Simulation summary

[r²SCAN+rVV10] OH-terminated Si(111) face (OH:Si = 1:1 in the top layer) after 7.8 OH per nm² are replaced by Cl, simulation cell with a 1.15 nm² cross-section parallel to the surface: mean net atomic charge (Bader) of added Cl with 1 Si neighbours = -0.75 e, mean length of the Cl-Si bonds formed by added Cl with Si coordination number 1 = 2.062 angstrom